Crystal & Space group & System & Method & ΔE$_{sub}$ [eV] \\
\hline
calcium orthostannate & Pbam & Ir$_{Sn}$, 1 out of 4 & MACE-MPA-0 (machine-learned potential) & 3.29 \\